First-principles data

r²SCAN gives Hf3N5RbSc [R3m, no. 160] a formation enthalpy of -1.75 eV per atom.
r²SCAN predicts that K3NaRu2O8 [C2/c] has a formation enthalpy of -1.48 eV per atom.
r²SCAN predicts that Ti2PtB3 [P-3m1] has a formation enthalpy of -0.99 eV per atom.
r²SCAN gives Al2GeZr [Pmma, no. 51] a formation enthalpy of -0.39 eV per atom.